DFT results

DFT (r2SCAN) run on Ni6SnSe2 (space group I4mm), (100) surface, 3.6 Å film finished: work function = 4.56 eV
OFR2 run on Cr2Rh2C, (10-11)-cut slab, about 9 Å thick (on the ordered crystal's own axes) (remark: doubtful) finished: work function = 4.61 eV
DFT (r2SCAN) run on Pd6AlSn2 (space group P-62m), (10-10) surface, 18.2 Å film finished: work function = 4.60 eV
DFT-PBEsol run on YZnGa3 (space group I4mm), (100) surface, 12.5 Å film finished: work function = 4.13 eV
r2SCAN+D3(BJ)-ATM run on PdAu3Al (space group C2/m), (110) surface, 11.4 Å film finished: work function = 4.76 eV
hybrid DFT (HSE06) run on B2 ScIr (space group Pm-3m), (110) surface, 13.5 Å film finished: work function = 4.23 eV
r2SCAN+SOC run on ZrTiSn (space group P-62m), (10-10) surface, 6.4 Å film finished: work function = 3.86 eV
LAK run on beta-PtO2 (space group Pnnm), (001) surface, 6.3 Å film finished: work function = 5.76 eV
DFT (r2SCAN) run on Hf2N (space group Pnnm), (010) surface, 8.2 Å film finished: work function = 3.64 eV
hybrid DFT (HSE06) run on Au8Sn (space group I4/mmm), (001) surface, 8.2 Å film finished: work function = 4.87 eV
DFT-PBEsol run on PdAu3In3Sn3 (space group P3m1), (11-20) surface, 6.7 Å film finished: work function = 4.37 eV
DFT-PBEsol run on Ti5WRu6, (001)-cut slab, about 13 Å thick ({110} on the underlying cubic axes), with Al for the outermost Ru finished: work function = 4.54 eV